Simulation summary

ωB97M-V//r²SCAN+rVV10 run on Si(100)-(2×1) with H-Si-Si-H surface dimers (one H per dimer atom), reaction PCl3 → PCl2* + Cl* (opening one of the surface's Si-Si bonds), lateral cell area: 1.18 nm² (remark: r2SCAN+rVV10 missed its lab check on barriers) finished: activation barrier from the adsorbed state = 1.76 eV, apparent barrier (transition state vs. separated reactants) = 1.37 eV
rev-vdW-DF2//r²SCAN+rVV10 run on anatase TiO2(001) surface hydroxylated with 4.7 singly coordinated (terminal) OH per nm², reaction O-H* + SiCl4 → O-SiCl3* + HCl (first ligand exchange), 1.28 nm² slab cell (remark: r2SCAN+rVV10 missed its lab check on barriers; a lower path may exist; a more strongly bound state lies off this path; the saddle covers only part of the step) finished: activation energy from the adsorbed state = 0.73 eV, overall energy barrier including desorption (largest rise from any state to a later one) = 0.73 eV
ωB97M-V//r²SCAN+rVV10 run on hydroxylated monoclinic ZrO2(-111) facet bearing 4.5 bridging OH groups per square nanometer, reaction O-H* + HfCp(NMe2)3 → O-Hf(C5H5)(NMe2)2* + HNMe2 (HfCp(NMe2)3 = (cyclopentadienyl)tris(dimethylamido)hafnium), lateral cell area: 1.33 nm² (remark: r2SCAN+rVV10 missed its lab check on barriers; a lower, reacted state exists; includes a rearrangement of the surface) finished: activation barrier from the adsorbed state = 0.19 eV
rev-vdW-DF2//r²SCAN+rVV10 run on TiN(100) (clean surface), reaction Ru(EtCp)(dmpd) → Ru(EtCp)* + dmpd* (Ru(EtCp)(dmpd) = (2,4-dimethylpentadienyl)(ethylcyclopentadienyl)ruthenium) at a full inhibitor layer of acetylacetone (enol) (bound by Hacac → C5H7O2* + ½ H2; 3.4 per nm²), less one molecule per cell,, lateral cell area: 1.78 nm² (remark: not checked against measurements; from a constrained structure, not a true saddle; its electronic state is in doubt) finished: activation barrier from the adsorbed state = 5.38 eV
rev-vdW-DF2//r²SCAN+rVV10 run on Si0.5Ge0.5(100)-(2×1), with one H on each dimer atom, etch step (*Ge)GeF3 + HF(g) → *GeH + GeF4(g) (HF breaking the last Ge-Ge back bond; once the site has reacted with 2 HF), 1.22 nm² cell (remark: r2SCAN+rVV10 missed its lab check on barriers; a lower path may exist; one random arrangement of the alloy) finished: activation energy from the adsorbed state = 2.08 eV, energy of the transition state relative to the isolated reactants = 1.69 eV, reverse activation barrier relative to the adsorbed products = 1.43 eV
RPBE//r²SCAN+rVV10 run on clean (100) facet of MgO, etch step CH3Cl(g) → CH3 (on 1 O) + Cl (on 1 Mg) (CH3Cl breaking its C-Cl bond), periodic slab with a lateral area of 1.41 nm² (remark: not checked against measurements) finished: activation energy from the adsorbed state = 1.67 eV, E(TS) − E(separated reactants) = 1.79 eV, reverse activation barrier = 1.46 eV, overall reaction barrier, taken as the greatest climb from any state to one after it = 1.79 eV
ωB97M-V//r²SCAN+rVV10 run on SiO2(101) surface (α-cristobalite) bearing 4.9 OH/nm² as single silanols, reaction O-Sn(NMe2)3* + H2O → O-Sn(NMe2)2(OH)* + HNMe2 (co-reactant's ligand exchange; following O-H* + Sn(NMe2)4 → O-Sn(NMe2)3* + HNMe2; the grafted Sn is bonded to one O of the surface), 1.63 nm² slab cell (remark: r2SCAN+rVV10 missed its lab check on barriers; a barrierless path may exist; a lower path may exist) finished: activation energy from the adsorbed state = 0.35 eV, apparent activation energy (TS relative to the separated reactants) = -0.37 eV, Ea,rev (from adsorbed products) = 0.34 eV, overall energy barrier including desorption (largest rise from any state to a later one) = 0.68 eV
HSE06-D3(BJ)//r²SCAN+rVV10 run on clean (0001) facet of α-phase Al2O3, reaction SiMe2(NMe2)2 → SiMe2(NMe2)* + NMe2* (dissociative adsorption), 1.37 nm² slab cell (remark: r2SCAN+rVV10 missed its lab check on barriers) finished: activation energy from the adsorbed state = 0.53 eV, apparent activation energy (TS relative to the separated reactants) = -2.20 eV, barrier for the reverse reaction = 0.61 eV
rev-vdW-DF2//r²SCAN+rVV10 run on clean 2×1 Si(001) with all top-layer sites occupied by germanium, reaction Bi (second layer) + Ge (top layer) → Bi (top layer) + Ge (second layer) (direct exchange between the top two layers; the two bonded atoms swap places directly, with no adatom or vacancy to help), 2.36 nm² slab cell (remark: not checked against measurements) finished: activation energy Ea = 0.52 eV, barrier for the reverse reaction = 1.50 eV
ωB97M-V//r²SCAN+rVV10 run on bare GaP(110) surface, reaction Mg (adatom) + Ga (top layer) → Mg (top layer) + Ga (adatom) (an adatom's exchange into the top layer), 1.25 nm² slab cell (remark: not checked against measurements) finished: activation energy Ea = 1.24 eV, reverse barrier height with respect to an intermediate = 1.16 eV
HSE06-D3(BJ)//r²SCAN+rVV10 run on β-ZrF4(100) slab, ligand transfer F* + AlCl3 → Cl* + AlFCl2, which hands Cl to a top Zr atom (originally bonded to 6 F), lateral cell area of 1.54 nm² (remark: r2SCAN+rVV10 missed its lab check on barriers; a higher saddle may lie on the way; a lower path may exist) finished: activation energy from the adsorbed state = 0.07 eV, energy of the transition state relative to the isolated reactants = -1.58 eV, reverse activation barrier relative to the adsorbed products = 0.14 eV, overall barrier including desorption (largest rise from any state to a later one) = 1.74 eV
optB88-vdW//r²SCAN+rVV10 run on Mo (110), bare, reaction [C6H5N]H* + MoO2Cl2 → [C6H5N]MoO2Cl* + HCl at a full inhibitor layer of aniline (bound by aniline → C6H6N* + ½ H2; 2.6 per nm²), lateral cell area: 1.54 nm² (remark: not checked against measurements; the adsorbed precursor is ionized, so this holds only at about one per cell) finished: activation barrier from the adsorbed state = 1.64 eV
HSE06-D3(BJ)//r²SCAN+rVV10 run on Ge(111) with a single hydrogen atom chemisorbed on each first-layer germanium atom, etch step (*Ge)3GeF + HF(g) → (*Ge)2GeF2 + *GeH (HF breaking the Ge-Ge back bond), periodic slab with a lateral area of 1.25 nm² (remark: r2SCAN+rVV10 missed its lab check on barriers) finished: activation energy from the adsorbed state = 2.17 eV, E(TS) − E(separated reactants) = 1.77 eV, reverse activation barrier = 1.31 eV
RPBE//r²SCAN+rVV10 run on Ru (0001), bare, reaction PhSH → S* + C6H5* + H* (in which further bonds part too; PhSH = benzenethiol), lateral cell area: 1.01 nm² (remark: r2SCAN+rVV10 missed its lab check on barriers) finished: activation barrier from the adsorbed state = 0.40 eV, apparent barrier (transition state vs. separated reactants) = -0.47 eV
rev-vdW-DF2 on r²SCAN+rVV10 geometries run on HfO2 with an amorphous structure, reaction Hf-O + H2O → Hf-OH + H-O of one molecule with one Hf-O bond, one typical site: 2.2 Å bond, attacked Hf with 6 O neighbors, leaving O with 4 Hf neighbors, angles to the bond 99°, 102° and 105° (remark: barely checked against measurements; a learned potential made the glass; other bonds change too; probably about 0.2 eV too low, to judge by coupled cluster on molecules; the search is unsure in glasses with a metal; includes the molecule's move from another atom, where it may react more easily; the attacked bond doesn't fully break; a higher saddle may lie on the way) finished: transition-state energy above the molecule's lowest state beside the bond = 2.85 eV
optB88-vdW//r²SCAN+rVV10 run on amorphous Ta2O5 surface bearing 4.7 OH groups per nm², reaction HfCp(NMe2)3 → Hf(C5H5)(NMe2)2* + NMe2* (HfCp(NMe2)3 = (cyclopentadienyl)tris(dimethylamido)hafnium), lateral cell area: 1.27 nm² (remark: r2SCAN+rVV10 missed its lab check on barriers; one patch of a glass that a learned potential made; the slab has a lower form) finished: activation barrier from the adsorbed state = 0.23 eV, apparent barrier (transition state vs. separated reactants) = -1.82 eV
r²SCAN+rVV10 run on Cu (111), bare, reaction Zr(NMe2)4 → Zr(NMe2)3* + NMe2* (Zr(NMe2)4 = tetrakis(dimethylamido)zirconium), lateral cell area: 0.88 nm² (remark: this method missed its lab check on barriers; crowded by its periodic images) finished: activation barrier from the adsorbed state = 0.57 eV, apparent barrier (transition state vs. separated reactants) = -1.50 eV
optB88-vdW//r²SCAN+rVV10 run on NH2/OH/NH-terminated amorphous Si2N2O (1.7, 3.4 and 3.4 groups/nm², respectively), reaction N-H* + HfCp(NMe2)3 → N-Hf(C5H5)(NMe2)2* + HNMe2 (HfCp(NMe2)3 = (cyclopentadienyl)tris(dimethylamido)hafnium), lateral cell area: 1.18 nm² (remark: r2SCAN+rVV10 missed its lab check on barriers; a lower path may exist; its edge-sharing tetrahedra may be unusually reactive; one patch of a glass that a learned potential made; the slab has a lower form) finished: activation barrier from the adsorbed state = 0.61 eV, apparent barrier (transition state vs. separated reactants) = -0.53 eV
optB88-vdW//r²SCAN+rVV10 run on clean CoSi2(111) terminated by a Si-Co-Si trilayer, reaction BuSH → C4H8* + HS* + H* (in which further bonds part too; BuSH = butanethiol), lateral cell area: 1.10 nm² (remark: r2SCAN+rVV10 missed its lab check on barriers; a structure isn't fully relaxed) finished: activation barrier from the adsorbed state = 1.07 eV, apparent barrier (transition state vs. separated reactants) = -0.04 eV
HSE06-D3(BJ)//r²SCAN+rVV10 run on β-Si3N4(0001) with 6.0 surface NH2 and 6.0 surface NH species per square nanometre, reaction N-H* + BCl3 → N-BCl2* + HCl (first ligand exchange), 1.50 nm² slab cell (remark: r2SCAN+rVV10 missed its lab check on barriers; the saddle may be that of another motion) finished: activation energy from the adsorbed state = 0.92 eV, apparent activation energy (TS relative to the separated reactants) = -0.90 eV, Ea,rev (from adsorbed products) = 0.19 eV
RPBE//r²SCAN+rVV10 run on H-passivated Si(001)-(2×1) with one P atom immediately below the reaction site, reaction SiCl2(g) + H* → SiHCl2* (insertion in a surface bond) at a surface Si atom, 2.36 nm² slab cell (remark: not checked against measurements; a barrierless path may exist; its electronic state is in doubt; other bonds change too) finished: Ea (relative to the path's starting point) = 0.41 eV, apparent activation energy (TS relative to the separated reactants) = 0.10 eV, barrier for the reverse reaction = 1.10 eV
rev-vdW-DF2//r²SCAN+rVV10 run on 4H-SiC(0001), with one OH on each top Si atom, etch step (*C)3Si(OH) + HF(g) + H2O(g) → (*C)2SiF(OH) + *CH + H2O(g) (HF breaking the Si-C back bond, with H2O as the proton's relay), 0.98 nm² cell (remark: r2SCAN+rVV10 missed its lab check on barriers; on the hexagonally stacked one of this polytype's two terraces) finished: activation energy from the adsorbed state = 3.68 eV, E(TS) − E(separated reactants) = 2.71 eV, Ea,rev (from adsorbed products) = 1.42 eV
rev-vdW-DF2//r²SCAN+rVV10 run on hydroxylated bixbyite Y2O3(111) with 3.1×10¹⁴ cm⁻² bridging OH groups, reaction OH* + aniline → NHPh* + H2O (surface group's replacement), 1.94 nm² slab cell (remark: not checked against measurements; a higher saddle may lie on the way; the product isn't quite the equation's) finished: activation energy from the adsorbed state = 0.83 eV, apparent activation energy (TS relative to the separated reactants) = -0.38 eV, reverse barrier height with respect to an intermediate = 0.25 eV, overall energy barrier including desorption (largest rise from any state to a later one) = 1.99 eV
RPBE//r²SCAN+rVV10 run on fluorinated wurtzite ZnO(0001), with 5.6 bridging F per nm², etch step *ZnF2 + *O + HF(g) + H2O(g) → *ZnF2-F + *O-H + H2O(g) (HF splitting its H-F bond over ZnF2 and O, with H2O as the proton's relay), lateral cell area of 1.08 nm² (remark: not checked against measurements; a higher saddle may lie on the way; the barrier may be largely the molecule's release from another site; the polar slab has an unscreened field) finished: activation energy from the adsorbed state = 1.41 eV, energy of the transition state relative to the isolated reactants = 0.27 eV